Simulation summary

Q: What does r²SCAN give for the 28 Ga atoms in amorphous In-Ga-Zn oxide (In:Ga:Zn = 2:2:1) (defect-free, quenched sample 4) (remark: not checked against measurements; a learned potential made the glass)?
A: The σ of the initial-state Ga 1s CLS over atoms is 0.21 eV, the minimum initial-state Ga 1s binding energy shift relative to the mean is -0.43 eV and the highest initial-state Ga 1s binding energy minus the mean for the same atoms is 0.43 eV.

Q: What does r²SCAN give for the 21 Ga atoms in a-In–Ga–Zn–O with cation ratio In:Ga:Zn = 1:3:6 (sample 4, generated by quenching, no defect introduced) (remark: not checked against measurements; a learned potential made the glass)?
A: The σ of the initial-state Ga 1s CLS over atoms is 0.28 eV, the minimum initial-state Ga 1s binding energy shift relative to the mean is -0.45 eV and the highest initial-state Ga 1s binding energy minus the mean for the same atoms is 0.56 eV.

Task: estimate the r²SCAN result for the 24 Ga atoms in a-InGaZnO4 (cooling rate 270 K/ps) (sample 5, generated by quenching, no defect introduced) (remark: not checked against measurements; a learned potential made the glass).
Answer: σ of the initial-state Ga 1s CLS over atoms 0.23 eV, minimum initial-state Ga 1s binding energy shift relative to the mean -0.40 eV and highest initial-state Ga 1s binding energy minus the mean for the same atoms 0.54 eV

Q: What does r²SCAN give for the 36 Ga atoms in amorphous gallium zinc oxide with an atomic Ga:Zn ratio of 1:1 (sample 1, generated by quenching, no defect introduced) (remark: not checked against measurements; a learned potential made the glass)?
A: The σ of the initial-state Ga 1s CLS over atoms is 0.25 eV, the minimum initial-state Ga 1s binding energy shift relative to the mean is -0.53 eV and the highest initial-state Ga 1s binding energy minus the mean for the same atoms is 0.57 eV.

Q: What does r²SCAN give for the 14 Ga atoms in a-In–Ga–Zn–O with cation ratio In:Ga:Zn = 2:1:2 (sample 1, generated by quenching, no defect introduced) (remark: not checked against measurements; a learned potential made the glass)?
A: The σ of the initial-state Ga 1s CLS over atoms is 0.21 eV, the minimum initial-state Ga 1s binding energy shift relative to the mean is -0.30 eV and the highest initial-state Ga 1s binding energy minus the mean for the same atoms is 0.35 eV.

Task: estimate the r²SCAN result for the 16 Ga atoms in a-In–Ga–Zn–O with cation ratio In:Ga:Zn = 4:2:3 (sample 6, generated by quenching, no defect introduced) (remark: not checked against measurements; a learned potential made the glass).
Answer: σ of the initial-state Ga 1s CLS over atoms 0.19 eV, minimum initial-state Ga 1s binding energy shift relative to the mean -0.44 eV and highest initial-state Ga 1s binding energy minus the mean for the same atoms 0.27 eV

Q: What does r²SCAN give for the 12 Ga atoms in amorphous In-Ga-Zn oxide (In:Ga:Zn = 1:1:4) (defect-free, quenched sample 3) (remark: not checked against measurements; a learned potential made the glass)?
A: The σ of the initial-state Ga 1s CLS over atoms is 0.14 eV, the minimum initial-state Ga 1s binding energy shift relative to the mean is -0.33 eV and the highest initial-state Ga 1s binding energy minus the mean for the same atoms is 0.28 eV.

Task: estimate the r²SCAN result for the 8 Ga atoms in a-In–Ga–Zn–O with cation ratio In:Ga:Zn = 5:1:3 (sample 4, generated by quenching, no defect introduced) (remark: not checked against measurements; a learned potential made the glass).
Answer: σ of the initial-state Ga 1s CLS over atoms 0.13 eV, minimum initial-state Ga 1s binding energy shift relative to the mean -0.16 eV and highest initial-state Ga 1s binding energy minus the mean for the same atoms 0.16 eV

Task: estimate the r²SCAN result for the 72 Ga atoms in non-crystalline Ga2O3 (sample 1, generated by quenching, no defect introduced) (remark: not checked against measurements; a learned potential made the glass).
Answer: σ of the initial-state Ga 1s CLS over atoms 0.24 eV, minimum initial-state Ga 1s binding energy shift relative to the mean -0.54 eV and highest initial-state Ga 1s binding energy minus the mean for the same atoms 0.67 eV

Q: What does r²SCAN give for the 18 Ga atoms in amorphous indium gallium oxide with an atomic In:Ga ratio of 3:1 (sample 4, generated by quenching, no defect introduced) (remark: not checked against measurements; a learned potential made the glass)?
A: The σ of the initial-state Ga 1s CLS over atoms is 0.22 eV, the minimum initial-state Ga 1s binding energy shift relative to the mean is -0.52 eV and the highest initial-state Ga 1s binding energy minus the mean for the same atoms is 0.36 eV.

Task: estimate the r²SCAN result for the 48 Ga atoms in a-In–Ga–Zn–O with cation ratio In:Ga:Zn = 1:4:1 (sample 1, generated by quenching, no defect introduced) (remark: not checked against measurements; a learned potential made the glass).
Answer: σ of the initial-state Ga 1s CLS over atoms 0.27 eV, minimum initial-state Ga 1s binding energy shift relative to the mean -0.52 eV and highest initial-state Ga 1s binding energy minus the mean for the same atoms 0.70 eV

Task: estimate the r²SCAN result for the 36 Ga atoms in a-In–Ga–Zn–O with cation ratio In:Ga:Zn = 1:3:2 (sample 4, generated by quenching, no defect introduced) (remark: not checked against measurements; a learned potential made the glass).
Answer: σ of the initial-state Ga 1s CLS over atoms 0.24 eV, minimum initial-state Ga 1s binding energy shift relative to the mean -0.57 eV and highest initial-state Ga 1s binding energy minus the mean for the same atoms 0.70 eV